According to HSE06+D3, CuC2NH2I [P-1, triclinic] has a highest Γ-point phonon frequency of the simulation cell of 3202 1/cm.

At the MS0 level, CdSr2P2 [Cmc21, orthorhombic] shows a m_e* of 0.20 m_0.

At the r2SCAN meta-GGA level, Mn3N [P6322, hexagonal] (remark: not the ground state; doubtful) shows a lowest ω_opt(Γ) (< 0 if imaginary) of 148.3 1/cm.

At the PET-OMAD-S (machine-learned potential) level, Ga3BAsSb2P [Pm, monoclinic] shows a G_H of 38.03 GPa, a modulus of elasticity (Hill average) of 95.90 GPa, an isotropic Poisson ratio (VRH) of 0.261, a Vickers hardness (empirical model) of 5.742 GPa, a v_L (polycrystal) of 4.654 km s⁻¹ and a transverse wave speed c_T in a polycrystalline solid of 2.647 km s⁻¹.